{"compound": "TiIrCo₂Si₄", "space_group": "Pm", "method": "DFT-LDA", "average DOS within approximately ±0.2 eV of the Fermi level [states/eV per atom]": 0.701}
{"compound": "PtAl₅", "space_group": "P4/mmm", "system": "keeping the NiAl₅ lattice", "method": "GGA-PBE", "average DOS within approximately ±0.2 eV of the Fermi level [states/eV per atom]": 0.381, "free-carrier plasma energy averaged over all directions [eV]": 7.344, "ω_p (basal plane) [eV]": 8.066, "Drude plasma energy ħω_p along the c axis [eV]": 5.628, "mean ρ_0 × λ over crystal directions [10⁻¹⁶ Ω m²]": 9.019, "in-plane ρλ product [10⁻¹⁶ Ω m²]": 7.707}
{"compound": "beta-MoNi₄", "method": "GGA-PBE", "average DOS within approximately ±0.2 eV of the Fermi level [states/eV per atom]": 1.026}
{"compound": "δ2-MoN", "system": "+2.25% equibiaxial strain in (0001), other strain components zero", "method": "GGA-PBEsol", "average DOS within approximately ±0.2 eV of the Fermi level [states/eV per atom]": 0.478, "Fermi velocity averaged over the Fermi surface [10⁵ m/s]": 6.726, "E_strain [meV/atom]": 24.00, "direction-averaged in-plane stress σ_ip (positive for tension) [GPa]": 16.87}